Simulation summary

Compound	System	Method	Cl-Zn Mayer bond index for the shorter of the additional bonds between the reactant fragments	Cl–Zn bond length for the longer additional bond between the two reactants [Å]	MBO(Cl–Zn) for the longer additional inter-reactant bond	Hirshfeld partial charge summed over the first reactant's atoms [e]	Fragment spin population of reactant 1
post-reaction complex of the ligand exchange VCl4 + Zn(C2H5)2 → V(C2H5)Cl3 + Zn(C2H5)Cl in the gas phase	spin-1/2 state	ωB97X-D3(BJ)	0.34	2.52	0.32	-0.34	1.15